Simulation summary

Q: What does r2SCAN meta-GGA give for Zr on an interstitial site at the 90° Lomer dislocation in Si (space group Fd-3m, cubic) (Burgers vector 1/2⟨110⟩, line along ⟨110⟩, glide plane (001), core structure: 5/7 ring, one defect per 15.4 Å of line) (remark: the crystal between the cell's cores is strongly sheared)?
A: The distance from Zr to its nearest atom (in the bulk, charge +1) is 2.52 Å, the Löwdin charge of Zr (in the bulk, charge +1) is 0.15 e and the Hirshfeld moment of Zr (in the bulk, charge +1) is 0.88 μB.